1. bare Mo(110) surface, C atom (in C6H16NSi; bonded to H, N and 2 C; one of 2 alike) of reacted SiH3(NiPr2) (split into C6H16NSi (on Mo) and H (on Mo)), coverage 0.89 × 10¹⁴ cm⁻²: RPBE ΔSCF on r²SCAN+rVV10 geometries (remark: its lab check passed, but had no case like this; other products may be lower; the hole is probably overscreened in this small cell; a charge-transfer final state, so the main line may lie higher) core-level C 1s binding energy (from the Fermi level, calibrated to one measured line) 286.04 eV
2. orthorhombic CdSrGe (Pnma), relaxed using the r2SCAN functional, b the shortest axis and c the longest: r²SCAN + SOC (remark: its Fermi surface is small, so slight doping could change this greatly) product ρλ of resistivity and mean free path (constant mean free path, along a) 228 ×10⁻¹⁶ Ω m², product ρλ of resistivity and mean free path (constant mean free path, along b) 173 ×10⁻¹⁶ Ω m², product ρλ of resistivity and mean free path (constant mean free path, along c) 129 ×10⁻¹⁶ Ω m², product ρλ of resistivity and mean free path (constant mean free path, from the conductivity's mean over directions) 167 ×10⁻¹⁶ Ω m²
3. monoclinic HZO (Pc), arsenic in an interstitial position, alloy with ordered site occupancies, in the most stable geometry found along its diffusion pathway: PBEsol (remark: a rival form or path lies close; not checked against measurements) lowest principal value of the elastic dipole (positive if it expands the crystal) (charge -1, Fermi level at the valence band top) 20.4 eV, middle principal value of the elastic dipole (positive if it expands the crystal) (charge -1, Fermi level at the valence band top) 32.5 eV, highest principal value of the elastic dipole (positive if it expands the crystal) (charge -1, Fermi level at the valence band top) 36.1 eV
4. RP Sr4Ti3O10, (001) film at +1% biaxial strain, space group Fmm2: r²SCAN+rVV10 (remark: not checked against measurements) mean bond length of Sr 2.713 Å, shortest bond of Sr 2.467 Å, effective coordination number of Sr 10.2, largest displacement of Sr from its ideal site 0.05 Å, mean bond length of Ti 1.957 Å, shortest bond of Ti 1.913 Å
5. aqueous half-reaction [SnCl2(OH)2(H2O)2] + 2 e⁻ ⇌ [SnCl2(OH)2]²⁻ + 2 H2O: DLPNO-CCSD(T)/CBS//B3LYP-D4 plus ωB97M-V/SMD solvation with no outer waters and a literature proton hydration energy (remark: the same calculation in ωB97M-V/SMD missed its lab check; the method's mean absolute error on like measurements is 0.29 V) standard reduction potential vs SHE -0.20 V
6. a-InGaZnO4 (cooling rate 270 K/ps), In atom (neighbours O at 2.05, 2.06, 2.08 and 2.08 Å; nearest metal Zn at 3.00 Å; 2.4 Å from the defect) at an O vacancy (charge +2; the missing O was bonded to 1 In and 2 Zn; nearest metals Zn at 1.9 Å, Zn at 2.3 Å, In at 2.4 Å, Zn at 3.3 Å and In at 3.3 Å): r²SCAN (remark: not checked against measurements; a learned potential made the glass; without the cell's charged background, about 0.2 eV higher per unit of positive charge; with the core hole its sign may differ) initial-state In 1s binding-energy shift (relative to its element's mean in the defect-free film) 0.79 eV, initial-state In 1s binding-energy shift (relative to the same atom without the defect) 0.81 eV
7. pristine W(110), reaction HfI4 → HfI4* (between the inhibitors) at a full inhibitor layer of bis(dimethylamino)dimethylsilane (bound by SiMe2(NMe2)2 → SiC4H12N* + C2H6N*; 1.3 per nm²), 1.48 nm² supercell: optB88-vdW//r²SCAN+rVV10 (remark: not checked against measurements; the inhibitors move aside, over an unknown barrier; the top may be a constrained point on the way into the layer) transition-state energy (relative to the separated reactants) 0.80 eV, activation barrier (from the adsorbed state) 1.49 eV
8. amorphous SiO2 film surface with an areal OH density of 4.1/nm², reaction O-H* + Ru(chd)(CO)3 → O-Ru(CO)3(chd·H)* (Ru(chd)(CO)3 = tricarbonyl(1,3-cyclohexadiene)ruthenium) at a full inhibitor layer of trimethoxy(propyl)silane (bound by Si(nPr)(OMe)3 + H* → SiC5H13O2* + CH4O; 2.8 per nm²), less one molecule per cell,, 1.45 nm² surface unit cell, gas-phase pressure of 10 Pa: transition-state theory on optB88-vdW//r²SCAN+rVV10 (remark: not checked against measurements; one patch of a glass that a learned potential made; the product can fall back, so it assumes a further step that takes 1 s; the slab has a lower form; with estimated vibrations) log10 of the net rate per site in s⁻¹, ignoring competing reactions (150 °C) -20.5, log10 of the net rate per site in s⁻¹, ignoring competing reactions (250 °C) -19.5, log10 of the net rate per site in s⁻¹, ignoring competing reactions (350 °C) -18.9
9. hydroxylated hexagonal La2O3(0001) with a surface OH concentration of 10.0 × 10¹⁴ cm⁻², Mo atom (in ClMoO2; bonded to 2 O and Cl, and to 2 O of the surface) of the adsorbed product of the step O-H* + MoO2Cl2 → O-MoO2Cl* + HCl, coverage 0.83 × 10¹⁴ cm⁻²: r²SCAN+rVV10 (remark: one of several forms of this termination; the surface is metastable, as it has a lower form; the product may have lower forms) shortest bond length Mo-O 1.70 Å, longest bond length Mo-O 1.75 Å, bond length Mo-Cl 2.47 Å, shortest bond length Mo-O (to the surface) 1.82 Å, longest bond length Mo-O (to the surface) 2.08 Å, height above the adsorbate-free surface's top heavy atom 0.8 Å
10. 180° (010) wall between ferroelectric domains of Pca21 orthorhombic HfO2, no reversal of the tetragonal pattern, polar layers displaced by half a cell, a strained 0% and b strained -1.5% in the plane normal to the polar axis: HSE06 on r²SCAN+rVV10 geometries (remark: not checked against measurements) wall energy 383.3 mJ/m², barrier for the whole wall to move one step (with oxygen staying in its cation tetrahedron) 43.8 mJ/m²
11. cyclo[CH2CH2CH2CH2CH]* → cyclo[CH2CH2CH2CHCH]* + H* on Si-terminated IrSi(011) (b < a < c): harmonic transition-state theory on optB88-vdW//rev-vdW-DF2 (remark: the same calculation in rev-vdW-DF2 missed its lab check on barriers) log10 of the forward rate constant in s⁻¹ (200 °C) 3.1, log10 of the forward rate constant in s⁻¹ (300 °C) 4.8, log10 of the forward rate constant in s⁻¹ (400 °C) 6.0, log10 of the backward rate constant in s⁻¹ (300 °C, per site at unit coverages) 8.2
12. 6-layer stack of H-MoTe2 in AbA BcB AbA BcB AbA BcB stacking, site order: bottom to top, uppercase = anion: rev-vdW-DF2 (remark: not checked against measurements) valence band maximum relative to the vacuum above -5.016 eV, conduction band minimum relative to the vacuum above -4.207 eV
13. cubic aluminum (Fm-3m), substitutional tin impurity: RPBE + defect scattering theory residual resistivity in the dilute limit 0.398 μΩ cm per at.%
14. O-site F dopant in amorphous InGaZnO (In/Ga/Zn = 2/1/3), on a host O site, original nearest neighbours Zn (1.98 Å), Zn (2.02 Å), In (2.07 Å) and In (2.23 Å): DD-PBE0 (remark: a learned potential made the glass; not checked against measurements; one site in one model; includes a lasting rearrangement of the glass) transition level below conduction band (+1/-1) -0.99 eV
15. orthorhombic Ir3Y2Ge5 (Ibam), after r2SCAN structural relaxation, unit cell with c < a < b: PBEsol + Boltzmann transport with a constant relaxation time (remark: the same calculation in r2SCAN missed its lab check on Hall coefficients for a constant mean free path) ordinary weak-field Hall coefficient at 295 K (negative if electron-like) (field along a) 5.55 ×10⁻¹⁰ m³/C, ordinary weak-field Hall coefficient at 295 K (negative if electron-like) (field along b) -0.328 ×10⁻¹⁰ m³/C, ordinary weak-field Hall coefficient at 295 K (negative if electron-like) (field along c) 13.9 ×10⁻¹⁰ m³/C, ordinary weak-field Hall coefficient at 295 K (negative if electron-like) (averaged over directions) 6.38 ×10⁻¹⁰ m³/C
16. a free-standing (110) film of 4 cation layers cut from rutile (P42/mnm) GeO2, at -2% biaxial strain, bare: r²SCAN+rVV10 (remark: not checked against measurements) in-plane stress along the cell's 2.82 Å edge (of the equally strained bulk crystal, positive if tensile) -15.40 GPa, in-plane stress perpendicular to the cell's 2.82 Å edge (of the equally strained bulk crystal, positive if tensile) -15.85 GPa, in-plane shear stress magnitude along the cell's 2.82 Å edge (of the equally strained bulk crystal) 0.00 GPa, surface stress along the cell's 2.82 Å edge (positive if tensile) 4.89 N/m, surface stress perpendicular to the cell's 2.82 Å edge (positive if tensile) -0.01 N/m, magnitude of the shear surface stress along the cell's 2.82 Å edge 0.00 N/m
17. loss of one H atom from adsorbed COH to the surface, forming CO* and H*, on Al-terminated Al3Ti(110): RPBE//rev-vdW-DF2 activation barrier from the adsorbed reactant 0.83 eV
18. amorphous Ga-Zn oxide (Ga:Zn = 2:1), O atom (bonded to 1 Ga and 2 Zn at 1.80 to 1.98 Å), defect-free, quenched sample 1: LAK on r²SCAN geometries (remark: such values missed their lab check; a learned potential made the glass) quadrupole coupling C_Q of ¹⁷O 4.52 MHz
19. interstitial Cu in a-SiOₓ with stoichiometry parameter x = 1.75, -1 charge state, Fermi level at the middle of the gap, averaged over supercells using the most stable site in each: r²SCAN (remark: not checked against measurements; the glass is a bond-switching model) solution energy (against bulk Cu) 3.77 eV, solution energy (against a free Cu atom) -0.13 eV
20. isolated slab with 2 metal-atom layers built from bulk ferroelectric Pca21 ZrO2 in the (001) orientation, polarized along c, with OH⁻ and H⁺ bound to the positive and negative surfaces respectively, each at a coverage of 1 per 27 Å²: r²SCAN+rVV10 (remark: not checked against measurements; it may have no barrier to the lower form; sensitive to the arrangement of H; only metastable; the k-mesh can miss a band edge) ionisation energy (polarization's positive face) 6.71 eV, ionisation energy (polarization's negative face) 6.42 eV, electron affinity (polarization's positive face) 2.77 eV, electron affinity (polarization's negative face) 2.48 eV, theoretical band gap (counting any surface states) 3.94 eV
21. wurtzite AlN co-doped with Mg (4.17% of cation sites) and Ti (4.17% of cation sites), fully relaxed Al44Mg2Ti2N48 supercell, one special quasi-random structure: LDA (remark: the same calculation in r2SCAN+rVV10 missed its lab check) electromechanical coupling kt² 9.2 %
22. hafnon (hafnium silicate), sodium diffusing interstitially, path: the lowest for long-range travel along one line, charge +1: HSE06 (remark: not checked against measurements) lowest principal value of the saddle's elastic dipole less the ground state's orientation average (positive if it expands the crystal) -1.5 eV, middle principal value of the saddle's elastic dipole less the ground state's orientation average (positive if it expands the crystal) 1.3 eV, highest principal value of the saddle's elastic dipole less the ground state's orientation average (positive if it expands the crystal) 2.2 eV
23. gas-phase ligand exchange between MoO2F2 and AlI3 to form MoO2FI and AlFI2: PBE0-D3(BJ)//ωB97X-D3(BJ) (remark: not checked against measurements) reaction enthalpy at 298 K -28.6 kJ/mol
24. reaction CuI* + SiH3* → Cu* + SiH3I* on Cu(111): rev-vdW-DF2 Cu-I distance in the transition state (breaking bond) 3.79 Å, I-Si distance in the transition state (forming bond) 2.86 Å, magnitude of the transition state's imaginary frequency (rigid slab) 131 cm-1, net Bader charge on the adsorbate in the transition state -0.17 e, zero-point correction to the forward barrier -0.02 eV
25. HCO* → CH* + O* on Al/Co-terminated CoAl(110): optB88-vdW//rev-vdW-DF2 (remark: not checked against measurements) reaction energy (each species adsorbed separately) -0.81 eV
26. Zr-substituted perovskite SrTiO3 (1 Zr on Ti sites per 4 formula units), (001) film biaxially strained by +1%, space group P1, axes a_pc ≤ b_pc, single-domain state at 0 K, mechanically clamped: LDA (remark: the same calculation in r2SCAN+rVV10 missed its lab check; for one orientation of the dopants; seems to include a switch that may be irreversible; the cell is polar, so this may be a frozen ferroelectric's response; r2SCAN+rVV10 missed a lab check of how strain shifts anatase's soft mode; omits the quantum motion that keeps real SrTiO3 non-polar) polarization induced by 1 MV/cm (normal to the film, in the softer sense) 24.16 μC/cm², energy density stored at 1 MV/cm (normal to the film, in the softer sense) 10.64 J/cm³
27. elementary step Al(CH3)2BrCl* + TiBr3* → Ti(CH3)Br3* + Al(CH3)BrCl* on the Al-terminated (110) surface of γ-TiAl: rev-vdW-DF2 (remark: this method puts whole depositions too far uphill) reaction energy (each species adsorbed separately) -0.55 eV
28. hexagonal gallium nitride (P6_3mc), I3 (T2) fault on the (0001) plane: r²SCAN (remark: not checked against measurements) fault energy 50.0 mJ/m², fault energy before relaxation 50.6 mJ/m²
29. reaction 2 MoOCl4(g) + 7/2 SiH4(g) → MoSi2(s) + MoO2Cl2(g) + 3/2 SiCl4(g) + 7 H2(g): ωB97M(2) with measured sublimation enthalpies and rev-vdW-DF2's formation energy of the solid (remark: the same calculation in ωB97M-V missed its lab check) reaction enthalpy at 298 K -7.10 eV
30. RuSi (Pm-3m), S migration by the interstitial mechanism: r²SCAN+rVV10 on rescaled r²SCAN geometries (remark: not checked against measurements; the small cell strains the interstitial, raising its energy; the small cell strains the saddle, raising its energy) migration barrier for diffusion in three dimensions (without zero-point energy) 1.08 eV, migration barrier for diffusion in three dimensions (with zero-point energy from r2SCAN) 1.07 eV
31. cubic titanium nitride (Fm-3m), 1/2[110](001) slip: r²SCAN slip vector length 2.993 Å
32. gas-phase dissociation Sn(allyl)⁻ (rearranged) → Sn + allyl⁻: ωB97M-V//ωB97X-D3(BJ) (remark: not checked against measurements; an atom's spin-orbit lowering may be too small) dissociation energy at 0 K 2.20 eV